Compound & Case & Method & Remark & Result \\
\hline
amorphous SiO2 surface bearing 4.1 Si-CH3 groups per square nanometer & etch step (*O)3Si(CH3) + HF(g) + H2O(g) → (*O)2SiF(CH3) + *OH + H2O(g) (HF breaking the Si-O back bond, with H2O as the proton's relay), Si site with initial Si-O bond lengths of 1.62, 1.64 and 1.67 Å and Si-C of 1.85 Å, cleavage of the 1.62 Å bond, 1.45 nm² surface cell & r2SCAN+rVV10 & may include the release of crowding strain; one patch of a glass that a learned potential made; one site of one small amorphous model & d(Si–F) of the new bond in the product 1.59 Å; d(O–H) of the new bond in the product 0.96 Å \\
Si(100)-(2×1) passivated with one H per dimer atom (two per dimer) & etch step (*Si)2(*SiH)SiH + HF(g) + H2O(g) → (*Si)2(*SiH)SiF + H2(g) + H2O(g) (HF replacing H, with H2O as the proton's relay), periodic surface cell, 1.18 nm² in area & r2SCAN+rVV10 & - & bond length of the newly formed Si–F bond in the product state 1.61 Å \\